Simulation summary

| compound | symmetry | functional | computed band gap [eV] |
|---|---|---|---|
| Cd$_{6}$ZnS$_{7}$ | R3m | PBEsol | 1.1 |